Formula	Symmetry	measured	Functional	Remark	Result
ZnCN2	I-42d	-	PBE	-	total magnetic moment per atom 0.00 μB per atom
Na2GeO3	Cmc21	-	r²SCAN+U	-	total magnetic moment per atom 0.00 μB per atom
AlNaO2	#92	-	G0W0 from r²SCAN, before the exciton	-	calculated fundamental gap from G0W0 without electron–hole interaction 7.17 eV
LaPdSi	P63/mmc	-	r2SCAN	-	theoretical density 6.71 g/cm³; energy relative to the most stable decomposition products 23 meV/atom; atomisation energy per atom 5.20 eV atom⁻¹; density of states at the Fermi level 0.76 per eV per atom
ZnO2H2	#4	-	r²SCAN+rVV10	-	total magnetic moment per atom 0.00 μB per atom
InSeBr	R3m	-	r²SCAN+rVV10	-	total magnetic moment per atom 0.00 μB per atom
Fe3Zn3O8	#12	-	r²SCAN+U	the magnetic order is undecided	total magnetic moment per atom 0.00 μB per atom
AgF2	#64	AgF2 (orthorhombic, Pbca): density = 5.942 g/cm³	r2SCAN	-	theoretical density 5.79 g/cm³; energy relative to the most stable decomposition products -91 meV/atom; atomisation energy per atom 2.87 eV atom⁻¹